r2SCAN meta-GGA gives BeAl2HfN4 (No. 7) an electronic permittivity of 5.07, a lowest optical vibration at Γ of 118 cm⁻¹, a highest vibration at Γ, with the longitudinal shift of 894 cm⁻¹ and a mean frequency of the polar vibrations of 405 cm⁻¹.
r2SCAN meta-GGA predicts that BiAuO2 (P212121) has a density of 10.49 g/cm³, an energy above competing phases of 62 meV/atom and a cohesive energy of 3.62 eV/atom.
r2SCAN+rVV10 gives a (10-1)-oriented surface of (C2H6)(CH4)(HCl)2(PBrF2) (No. 1) (alternative termination) a surface energy of 0.11 J/m².
r2SCAN+rVV10 gives Ag3GeS4 (No. 121) a volume of 22.0 Å³ per atom.
r2SCAN meta-GGA predicts that a (21-30)-oriented surface of wurtzite BeTe has a surface energy of 0.41 J/m².
r2SCAN meta-GGA gives Ca4Nb2O9 (No. 158) a formation energy of -3.22 eV per atom.
r2SCAN meta-GGA predicts that La3Al2I4 (No. 11) has a ratio of the second-greatest to the greatest of the three principal plasma energies of 0.98, a share of sunlight that a flat surface absorbs of 72 %, a transmittance of daylight through a film 200 nm thick of 1 %, a plasmonic quality −ε1/ε2 at 555 nm of 0.00, a reflectance at 555 nm of 23 % and a contrast of the reflectance between polarisations at 555 nm of 1 points.
r2SCAN meta-GGA predicts that Ti6AuIn (No. 200) has a largest atomic moment of 0.46 μB, a magnetisation of 0.00 T, a size of the spin polarisation at Fermi level of 0.00 % and a lead of parallel spins over the best other order of -10 meV per magnetic atom.
r2SCAN meta-GGA gives ThCuSi (No. 194) a volume of 20.2 Å³ per atom.
HSE06, with r2SCAN's spin-orbit correction predicts that TlGaAl2As4 (No. 121) (wavelength: 630, thickness: 600, diameter: 10, bias: 0.5, gap: HSE06, bands: semilocal) has a calculated band gap in the photodiode of 1.14 eV.
r2SCAN+rVV10 gives KSb2Se4 (No. 2) a volume of 29.1 Å³ per atom.
derived from AMSET without the carriers' screening of phonons (r2SCAN's bands fitted to HSE06's, with spin-orbit coupling), and from the phonons' Boltzmann equation (r2SCAN+rVV10) predicts that BaAu2S2 (No. 141) (temperature: 300) has a peak figure of merit with holes at 600 K for the lattice scaled from 300 K of 0.4.
r2SCAN meta-GGA predicts that YReC2 (No. 194) has a plasma frequency along a of 3.22 eV, a plasma frequency along b of 3.22 eV and a plasma frequency along c of 0.30 eV.
r2SCAN meta-GGA gives KBaTlGe (F-43m) a bulk modulus of 27 GPa.
r2SCAN meta-GGA predicts that ScInO3 (No. 148) has a calculated band gap of 3.90 eV.
r2SCAN meta-GGA predicts that SnGeSiO6 (No. 149) has a density of 6.06 g/cm³, an energy above competing phases of 63 meV/atom and a cohesive energy of 5.38 eV/atom.
r2SCAN+rVV10 gives wurtzite GaSb (P63mc) a density of 5.60 g/cm³, an energy above competing phases of 12 meV/atom and a cohesive energy of 3.11 eV/atom. In experiments on GaSb (F-43m), the cohesive energy is 134 kcal/mol. In experiments on GaSb (zincblende, F-43m), the density is 5.614 g/cm³.
HSE06 hybrid DFT predicts that SrTiN2 (P4/nmm) has a formation energy of -1.46 eV per atom.
r2SCAN meta-GGA gives Zr2CoNiGeSb (I212121) a calculated band gap of 0.78 eV.
r2SCAN meta-GGA gives Zr2SiN4 (Fd-3m) a shear modulus of 142 GPa and a Young's modulus of 355 GPa.
Boltzmann equation in PET-MAD, on a structure that the potential relaxed and DFT didn't predicts that K2LiBi (P63/mmc) (temperature: 300) has a mean lattice thermal conductivity at 300 K by the Boltzmann equation in a learned potential of 1.38 W/(m K), a lattice thermal conductivity in its best direction at 300 K by the Boltzmann equation in a learned potential of 1.46 W/(m K), a lattice thermal conductivity in its worst direction at 300 K by the Boltzmann equation in a learned potential of 1.23 W/(m K), a ratio of the best direction's lattice thermal conductivity to the worst's at 300 K by the Boltzmann equation in a learned potential of 1.18, a mean lattice thermal conductivity with one isotope of each element at 300 K by the Boltzmann equation in a learned potential of 1.42 W/(m K) and a mean width of the phonons, as a share of their frequency, at 300 K by the Boltzmann equation in a learned potential of 2.94 %.
r2SCAN meta-GGA gives a (100)-oriented surface of Cu2ZnSiSe2S2 (No. 5) an ionization potential of 4.86 eV.
HSE06 hybrid DFT predicts that Ba2HfSi2O8 (P-3) has a calculated band gap of 5.78 eV.
optB86b-vdW gives ordered SnSe0.8S0.2 (No. 166) a volume of 26.7 Å³ per atom.